Computed values

According to HSE06 on r²SCAN geometries, an O atom (bonded to 1 In, 1 Ga and 1 Zn; to 2 In, 1 Ga and 1 Zn without the defect; 1.85 Å from the defect) at interstitial H (charge -1; as a hydroxyl; nearest metals Zn at 2.3 Å, In at 2.5 Å, In at 2.6 Å, In at 2.7 Å and In at 2.9 Å) in a-InGaZnO4 (cooling rate 270 K/ps) (remark: such values missed their lab check; a learned potential made the glass; metals trap two of the electrons, and in HSE06 such forms are almost never as stable as charge +1) has a quadrupole coupling C_Q of ¹⁷O of 4.54 MHz.